Simulation summary

At the r2SCAN+rVV10 level, the reaction GeH3C4H9(g) → GeH2C4H9* + H* (dissociative adsorption; GeH2C4H9 goes to the Ge adatom and H to the Ge rest atom) at an adatom and the nearest rest atom (bare Ge and bare Ge) on clean germanium (111) surface with a 2×2 array of adatoms (lateral cell area of 1.66 nm²) shows a bond distance of the new Ge-Ge bond in the product state of 2.45 Å and a H-Ge bond length of the newly formed bond in the product of 1.54 Å.